Computed values

tetragonal Zr₂HfGeO₈ (P-4m2, No. 115) by DFT-PBE -> E_form -2.83 eV atom⁻¹
TaMoCo6 (P-6m2), -0.75% biaxial strain in the (0001) plane by DFT-PBEsol -> volume 11.2 Å3/atom
orthorhombic TiIrCoRuSi₈ (Pmm2, No. 25) by DFT (r2SCAN) -> DOS within ~0.4 eV of EF 0.229 states/eV per atom
cubic CuLi₂Sb (F-43m, No. 216), +2% biaxial strain in the (001) plane by PET-MAD-S 1.6+D3(BJ) (machine-learned potential) (remark: without LO-TO splitting) -> maximum zone-center phonon frequency (no LO-TO splitting) 363 1/cm
tetragonal AlZr₂ (I4/mcm, No. 140), -0.5% biaxial strain in the (001) plane by DFT-PBE -> DOS within ~0.2 eV of EF 1.103 states/eV per atom
orthorhombic ordered In₀.₇₅Al₀.₂₅P₀.₇₅Sb₀.₂₅ (Pmm2, No. 25) by PET-OMAD-S (machine-learned potential) -> E_form -0.20 eV atom⁻¹
beta-CsCl, -1% uniaxial strain along [110] by GW (G0W0 from PBE) -> calculated VBM–CBM gap 7.55 eV [measured: unstrained CsCl (CsCl type, Pm-3m): band gap = 8.3 eV (mostly low-temperature values)]
tetragonal Al₂Ga₃InN₆ (P-4m2, No. 115), +3% biaxial strain in the (001) plane, other dimensions held by DFT-PBE (remark: doubtful) -> one-third of the trace of the high-frequency dielectric tensor 6.430